Calculated properties

Formula & Symmetry & System & Theory & Remark & Mean bond-length relaxation (d$_{relaxed}$ − d$_{ideal}$)/d$_{ideal}$ from the ideal cut [%] & Maximum transverse internuclear separation d$_{max}$ in the wire [angstrom] \\
\hline
titanium trialuminide & #139 & freestanding [100]-oriented nanowire, 1.02 nm in diameter,, D022 structure, 20 atoms per repeat, as Al15Ti5 & r2SCAN meta-GGA & magnetic here, unlike the bulk, perhaps spuriously & -1.8 & 9.6 \\
Ru2Al3 & I4/mmm & free-standing 0.77 nm diameter [110] nanowire, 15 atoms per repeat, as Al9Ru6 & r2SCAN meta-GGA & - & -1.7 & 6.8 \\